r²SCAN predicts that TiW (space group No. 129) has a Fermi-level density of states g(EF) in the presence of SOC of 0.84 per eV per atom and a cohesive energy per atom with spin-orbit coupling (SOC) of 6.10 eV/atom.
r²SCAN gives YRhPtZn (space group No. 216) an unscreened Drude plasma energy of 4.76 eV, a position of the lowest plasmon resonance of 13.42 eV, a plasmonic FOM (−Re ε/Im ε) at 633 nm of 0.33, a solar-weighted absorptance of an optically thick sample of 37 %, a visible light transmittance of a 10 nm film of 30 % and a mean imaginary part of the interband dielectric function from 800 to 2500 nm of 35.
r2SCAN+U predicts that MnGaTaO6 (space group No. 102) has a bulk modulus divided by modulus of rigidity of 1.98, a vl of 7.41 km s⁻¹, a transverse wave speed cT of 4.07 km s⁻¹, a Debye-averaged speed of sound of 4.53 km s⁻¹, a characteristic Debye temperature Θ of 620 K and an amorphous limit of the lattice thermal conductivity of 1.8 W/(m·K).
r2SCAN+rVV10 predicts that Cs2BaSn2Se4 (space group C2/m) has an average QTAIM atomic volume of Cs of 38.3 Å3, an average QTAIM atomic volume of Ba of 27.5 Å3, an average QTAIM atomic volume of Sn of 26.2 Å3 and an average QTAIM atomic volume of Se of 41.0 Å3.
r2SCAN+rVV10 predicts that Cs3Ge2Br4Cl3 (space group Imm2) has a conduction-band effective mass of 0.23 m_0.
r²SCAN gives Ca9Sn3N2 (space group No. 164) a principal EFG component Vzz at the N site of 0.10 ×10²¹ V/m², an EFG asymmetry parameter η at the N site of 0.00, an abs(CQ) for N of 0.048 MHz and a frequency of the uppermost N NQR line of 0.036 MHz.
r²SCAN predicts that LaAgZnF6 (space group No. 102) has a hole eff. mass (ab plane) of 3.8 m_0.
r²SCAN gives MgZn3Al2 (space group C2/c) a volume-normalized absorption cross section of a small nanosphere in water (400–700 nm) of 5.0 μm²/μm³ and a volume-normalized absorption cross section of a small nanosphere in water (700–1350 nm) of 1.1 μm²/μm³.
r²SCAN predicts that RbK2CdH5 (space group No. 140) has a me* in the ab plane of 0.72 m_0 and an electron m* (∥ c) of 0.54 m_0.
r2SCAN+U gives Na6FeF8 (space group No. 71) a TCW of -0.98 K.
r²SCAN gives LaMg2Au2Sn2 (space group No. 166) a shear modulus of 27.3 GPa, a Young's modulus (Y) of 72.9 GPa, a Poisson's ratio σ of 0.34, a mass density of 8.50 g/cm^3, a B of 71.6 GPa and a universal anisotropy index (5G_V/GR + KV/KR − 6) of 8.8.
r²SCAN predicts that HfPd5As (space group No. 123) has a principal EFG component Vzz at the Hf site of -0.50 ×10²¹ V/m², an EFG asymmetry parameter η at the Hf site of 0.00, an abs(CQ) for Hf of 40.8 MHz, a frequency of the uppermost Hf NQR line of 8.73 MHz, a principal EFG component Vzz at the As site of 6.79 ×10²¹ V/m² and an EFG asymmetry parameter η at the As site of 0.00.